Calculated properties

compound & system & functional & remark & quadrupolar coupling constant of ⁹¹Zr [MHz] & EFG asymmetry parameter η \\
\hline
monoclinic ZrO$_2$ & Nb–Sc defect pair (NbZr–ScZr), charge +1, spin 1/2, about C1 symmetry, nucleus: Zr with 7 O at 2.04 to 2.27 Å, 2.18 Å from the atom with the most spin & HSE06 & a lower, rearranged state exists; the sign means little, as η is near 1 & 11.8 & 0.95 \\